| formula | space group | case | method | formation energy [eV] |
|---|---|---|---|---|
| tetragonal ZnTiN$_2$ (zinc titanium nitride) | I-42d, #122 | neutral zinc on the titanium site (ZnTi), 40-atom cell, from the pure elements | MACE-MPA-0+D3(BJ) (machine-learned potential) | 5.1 |